single interstitial Rh atom in a-Ta2O5, charge state +2, EF at midgap, averaged over the lowest-energy site of each cell
functional: HSE06 on r2SCAN geometries
remark: not checked against measurements; a learned potential made the glass
solution energy (against a free Rh atom): -3.94 eV